DFT results

We ran HSE06 on a lead atom occupying a silicon lattice site (Pb(Si)) in zinc-blende SiC and found that its shortest Pb–C separation, defect charge 0 is 2.15 Å and its off-center distance of the Pb dopant, charge state 0 is 0.00 Å.